Calculated properties

Task: estimate the PBEsol result for defect chalcopyrite cadmium indium telluride in I-4 (+1.6% uniaxial strain along [001], other dimensions held).
Answer: electron effective mass 0.09 m_e
Measurements on unstrained CdIn2Te4 (I-4) find an electron mass of 0.15 m_e (approximate, nearly independent of composition across the CdIn2Se4-CdIn2Te4 alloys, thermoelectric power).